Crystal & Symmetry & Case & Method & Remark & Result \\
\hline
SrLaIn & - & thin (10-10)-oriented layer, with a thickness of about 10 Å & TASK & - & work function 2.75 eV \\
Hg2Zn3SeTe4 & R3m & (11-20) surface, 8.7 Å film & N12 & doubtful: it includes the strain energy of another functional's geometry & surface energy 0.13 J/m2 \\